First-principles data

ωB97M-V/SMD//B3LYP-D4 gives the Si-H bond cleavage of cluster SiH(GeH3)2-H (SiGe model) by H2O(aq) helped by NH3 (3 additional explicit H₂O, etchant at 1 mol L⁻¹, associative reaction path) (remark: this method missed its lab check; in ωB97M-V/SMD it lies below a neighboring minimum, so is no barrier from that side) a free energy of the H-transfer transition state TS3 relative to the isolated reactants at 25 °C of 98.4 kJ mol⁻¹.
PBE0-D3(BJ)/SMD//B3LYP-D4 predicts that the aqueous cleavage of the Si-N bond of Si(NH2)3-NHSiH3 (a cluster model of silicon nitride) by HF with H3PO4 (3 further explicit waters, etchant at 1 mol/L, its parts already together, associative path) (remark: this method missed its lab check) has a G_rel of TS3 (Si–O formation + H transfer, 25 °C, zero at isolated reactants) of -45.8 kJ mol⁻¹, a Gibbs energy ΔG at 25 °C of the third intermediate (an adduct) referenced to infinitely separated reactants of -126.1 kJ mol⁻¹ and a ΔG‡ of TS4 (H transfer) measured from the separated reactants at 25 °C of -114.5 kJ mol⁻¹.
r2SCAN-D4/SMD//B3LYP-D4 predicts that the NH3-assisted hydrolysis of the Si–Si bond in the silicon cluster model Si(SiH3)3-SiH3 in aqueous solution (3 additional explicit H₂O, etchant at 1 mol L⁻¹, associative reaction path) (remark: this method missed its lab check; in ωB97M-V/SMD it lies below a neighboring minimum, so is no barrier from that side) has a free energy of the H-transfer transition state TS3 relative to the isolated reactants at 25 °C of 82.1 kJ mol⁻¹.
r2SCAN-D4/SMD//B3LYP-D4 gives the cleavage of the In–As bond by H2SO4 in water for the In(OH)2(H2O)-AsH2 cluster model of InAs (with 3 extra waters treated explicitly, 1 mol L⁻¹ preassembled etchant, metal first coordinates the incoming group) (remark: this method missed its lab check; includes the metal's uptake of water; the metal may hold too few waters) a free energy of the third transition state (In-As bond breaking) with respect to the isolated reactants at 25 °C of -25.9 kJ mol⁻¹ and a product-complex free energy at 25 °C, referenced to the free reactants of -57.1 kJ mol⁻¹.
PBE0-D3(BJ)/SMD//B3LYP-D4 predicts that Si-N bond breaking by aqueous N(CH3)4⁺/OH⁻ etchant in the Si nitride model cluster Si(NHSiH3)2(NH2)-NHSiH3 (explicit solvation by 3 extra waters, 1 molar etchant in preassociated form, associative channel) (remark: this method missed its lab check; in ωB97M-V/SMD it lies below a neighboring minimum, so is no barrier from that side) has a free energy of the third transition state (Si-N bond breaking) with respect to the isolated reactants at 25 °C of 42.9 kJ mol⁻¹.
r2SCAN-D4/SMD//B3LYP-D4 predicts that Ge–Ge bond rupture on HF2⁻ attack in aqueous medium (germanium represented by the cluster Ge(GeH3)(OH)2–GeH3) (6 additional explicit H₂O, etchant at 1 mol L⁻¹, associative reaction path) (remark: this method missed its lab check; in ωB97M-V/SMD it lies below a neighboring minimum, so is no barrier from that side) has a free energy of the H-transfer transition state TS3 relative to the isolated reactants at 25 °C of 95.5 kJ mol⁻¹.
ωB97M-V/C-PCM//B3LYP-D4 gives the aqueous cleavage of the Ge-O bond of Ge(OH)3-OSiH3 (a cluster model of SiGe's oxide) by acid hydrolysis with H3O⁺ (4 further explicit waters, etchant at 1 mol/L, associative path) (remark: this method missed its lab check; in ωB97M-V/SMD it lies below a neighboring minimum, so is no barrier from that side; probably too high, as the hydronium must stay beside the bond) a free energy of the H-transfer transition state TS3 relative to the isolated reactants at 25 °C of 53.2 kJ mol⁻¹ and a ΔG(isolated reactants → Ge–O cleavage TS4) at 25 °C of 56.5 kJ mol⁻¹.
ωB97M-V/C-PCM//B3LYP-D4 gives cleavage of the Ta–N bond in TaO(OH)2-NHTaO(OH)2 by HO2⁻ in aqueous solution, the O-O bond of the attacking HO2⁻ staying whole, TaO(OH)2-NHTaO(OH)2 modelling oxidized Ta nitride surfaces (extra explicit waters: 3, etchant: 1 M, path: new group binds to the metal first) (remark: this method missed its lab check; in ωB97M-V/SMD it lies below a neighboring minimum, so is no barrier from that side; includes the metal's uptake of water; the metal may hold too few waters; forms with a further bridge, which can be much lower, were left out) a free energy of the H-transfer transition state TS3 relative to the isolated reactants at 25 °C of -252.0 kJ mol⁻¹.
LC-ωPBE-D3(BJ)/SMD//B3LYP-D4 gives the cleavage of the Si–O bond by H3PO4 in water for the Si(OSiH3)2(OCH3)-OSiH3 cluster model of SiO2 (3 additional explicit H₂O, etchant at 1 mol L⁻¹, associative reaction path) (remark: this method missed its lab check; in ωB97M-V/SMD it lies below a neighboring minimum, so is no barrier from that side) a free energy of the third transition state (Si-O bond breaking) with respect to the isolated reactants at 25 °C of 71.1 kJ mol⁻¹.
ωB97M-V/SMD//B3LYP-D4 gives aqueous Si–N bond cleavage in Si(NH2)3-NHSiH3 (Si3N4 cluster model) by H2O with the assistance of H3PO4 (3 additional explicit H₂O, etchant at 1 mol L⁻¹, associative reaction path) (remark: this method missed its lab check; in ωB97M-V/SMD it lies below a neighboring minimum, so is no barrier from that side) a free energy of the H-transfer transition state TS3 relative to the isolated reactants at 25 °C of -41.9 kJ mol⁻¹.
PBE0-D3(BJ)/SMD//B3LYP-D4 predicts that the aqueous HO2⁻ etch step that breaks the Ti-O bond of the TiO2 model cluster Ti(OH)3-OTi(OH)3 but not the etchant's O-O bond (extra explicit waters: 3, etchant: 1 M, path: new group binds to the metal first) (remark: this method missed its lab check; in ωB97M-V/SMD it lies below a neighboring minimum, so is no barrier from that side; includes the metal's uptake of water; the metal may hold too few waters; forms with a further bridge, which can be much lower, were left out) has a free energy of the H-transfer transition state TS3 relative to the isolated reactants at 25 °C of -39.8 kJ mol⁻¹.
PBE0-D3(BJ)/SMD//B3LYP-D4 gives hydrolytic cleavage of the silicon–nitrogen bond of the SiCN model compound SiF3-N(CH3)2 by H2O in an aqueous medium (associative pathway in pure water, 3 extra explicit H2O) (remark: this method missed its lab check; in ωB97M-V/SMD it lies below a neighboring minimum, so is no barrier from that side) a G_rel of the 3rd TS (2 H transfers, T = 25 °C, separated reactants as reference) of 19.2 kJ mol⁻¹.
r2SCAN-D4/SMD//B3LYP-D4 predicts that the aqueous cleavage of the Si-N bond of Si(SiH3)2(NH2)-NHSiH3 (a cluster model of silicon-rich nitride) by HF with H3O⁺ (3 further explicit waters, etchant at 1 mol/L, its parts already together, associative path) (remark: this method missed its lab check; no saddle was found, so a constrained structure stands in for it) has a free energy of the third transition state (Si-N bond breaking) with respect to the isolated reactants at 25 °C of -26.7 kJ mol⁻¹.
r2SCAN-D4/SMD//B3LYP-D4 predicts that Sn–O bond cleavage by F⁻ in the tin silicate cluster model SnF3-OSi(OH)3 in aqueous solution (extra explicit waters: 3, etchant: 1 M, path: new group binds to the metal first) (remark: this method missed its lab check; no saddle was found, so a constrained structure stands in for it; includes the metal's uptake of water; the metal may hold too few waters; forms with a further bridge, which can be much lower, were left out) has a free energy of the third transition state (Sn-O bond breaking) with respect to the isolated reactants at 25 °C of -108.7 kJ mol⁻¹.
ωB97M-V/C-PCM//B3LYP-D4 predicts that Si–O bond scission in Si(OSiH3)2F-OSiH3, a molecular model of SiO2, via acidic hydrolysis with H3O⁺ in water (3 additional explicit H₂O, etchant at 1 mol L⁻¹, associative reaction path) (remark: this method missed its lab check; in ωB97M-V/SMD it lies below a neighboring minimum, so is no barrier from that side; probably too high, as the hydronium must stay beside the bond) has a free energy of the third transition state (Si-O bond breaking) with respect to the isolated reactants at 25 °C of 88.1 kJ mol⁻¹.
ωB97M-V/C-PCM//B3LYP-D4 gives Si–O bond cleavage in Si(OSiH3)(OH)2-OSiH3 (a cluster model of SiO2) by H3PO4 together with H3O⁺ in aqueous solution (explicit solvation by 3 extra waters, 1 molar etchant in preassociated form, associative channel) (remark: this method missed its lab check; in ωB97M-V/SMD it lies below a neighboring minimum, so is no barrier from that side) a free energy of the third transition state (Si-O bond breaking) with respect to the isolated reactants at 25 °C of 74.9 kJ mol⁻¹.
LC-ωPBE-D3(BJ)/SMD//B3LYP-D4 predicts that the aqueous cleavage of the Nb-O bond of NbO(OH)2-ONbO(OH)2 (a cluster model of Nb2O5) by HF2⁻ (3 further explicit waters, etchant at 1 mol/L, a path on which the metal first binds the new group) (remark: this method missed its lab check; no saddle was found, so a constrained structure stands in for it; includes the metal's uptake of water; the metal may hold too few waters; forms with a further bridge, which can be much lower, were left out) has a free energy of the third transition state (Nb-O bond breaking) with respect to the isolated reactants at 25 °C of -48.1 kJ mol⁻¹.
r2SCAN-D4/SMD//B3LYP-D4 gives the aqueous oxidation of the Ge-Si bond of Ge(SiH3)(OH)2-SiH3 (a cluster model of SiGe) by H2O2 with H3O⁺ (3 further explicit waters, etchant at 1 mol/L, its parts already together, multistep oxidation) (remark: this method missed its lab check) a Gibbs energy of the third transition state relative to the separated reactants (2 Ge-O bonds form, O-O breaks and 2 H transfers, 25 °C) of 25.1 kJ/mol.
ωB97M-V/SMD//B3LYP-D4 predicts that the aqueous cleavage of the Ta-O bond of TaO(OH)2-OTaO(OH)2 (a cluster model of Ta2O5) by acetic acid (3 further explicit waters, etchant at 1 mol/L, a path on which the metal first binds the new group) (remark: this method missed its lab check; in ωB97M-V/SMD it lies below a neighboring minimum, so is no barrier from that side; includes the metal's uptake of water; the metal may hold too few waters; forms with a further bridge, which can be much lower, were left out) has a free energy of the H-transfer transition state TS3 relative to the isolated reactants at 25 °C of -64.2 kJ mol⁻¹.
LC-ωPBE-D3(BJ)/SMD//B3LYP-D4 gives the Si–N bond-breaking reaction between H2F3⁻ and a cluster mimicking silicon nitride (Si(NH2)2(OH)-N(SiH3)2) under aqueous conditions (3 additional explicit H₂O, etchant at 1 mol L⁻¹, associative reaction path) (remark: this method missed its lab check; the vibrations don't confirm a saddle) a Gibbs energy of the third activated complex (Si-F bond forming) minus the summed Gibbs energies of the individual reactants at 25 °C of -23.2 kJ mol⁻¹.
r2SCAN-D4/SMD//B3LYP-D4 gives the aqueous cleavage of the Ge-O bond of Ge(OGeH3)2(OH)-OGeH3 (a cluster model of GeO2) by F⁻ (3 further explicit waters, etchant at 1 mol/L, associative path) (remark: this method missed its lab check; in ωB97M-V/SMD it lies below a neighboring minimum, so is no barrier from that side) a free energy of the third transition state (Ge-O bond breaking) with respect to the isolated reactants at 25 °C of 58.4 kJ mol⁻¹.
PBE0-D3(BJ)/SMD//B3LYP-D4 predicts that the aqueous Si(OSiH3)F2-OSiH3 + HF2⁻ reaction (Si–O cleavage, SiO2 cluster model) (6 additional explicit H₂O, etchant at 1 mol L⁻¹, associative reaction path) (remark: this method missed its lab check; in ωB97M-V/SMD it lies below a neighboring minimum, so is no barrier from that side) has a free energy of the H-transfer transition state TS3 relative to the isolated reactants at 25 °C of 5.4 kJ mol⁻¹.
r2SCAN-D4/SMD//B3LYP-D4 predicts that the aqueous cleavage of the Zr-O bond of Zr(OH)3-OZr(OH)3 (a cluster model of ZrO2) by HF (1 further explicit water, etchant at 1 mol/L, a path on which the metal first binds the new group) (remark: this method missed its lab check; no saddle was found, so a constrained structure stands in for it; includes the metal's uptake of water; the metal may hold too few waters; forms with a further bridge, which can be much lower, were left out) has a free energy of the third transition state (Zr-O bond breaking) with respect to the isolated reactants at 25 °C of -22.3 kJ mol⁻¹.
r2SCAN-D4/SMD//B3LYP-D4 gives F⁻-mediated splitting of SiH2F-GeH3 (SiGe model cluster) at its Si–Ge bond under aqueous conditions (3 additional explicit H₂O, etchant at 1 mol L⁻¹, associative reaction path) (remark: this method missed its lab check; no saddle was found, so a constrained structure stands in for it) a Gibbs energy of the third activated complex (Si-O bond forming) minus the summed Gibbs energies of the individual reactants at 25 °C of 32.9 kJ mol⁻¹.
ωB97M-V/C-PCM//B3LYP-D4 gives the cleavage of the Si-N bond in Si(NH2)(OH)2-NHSiH3 (Si3N4 cluster model) by aqueous HF in the presence of HCl (explicit solvation by 3 extra waters, 1 molar etchant in preassociated form, associative channel) (remark: this method missed its lab check; no saddle was found, so a constrained structure stands in for it) a free energy of the third transition state (Si-N bond breaking) with respect to the isolated reactants at 25 °C of -70.8 kJ mol⁻¹.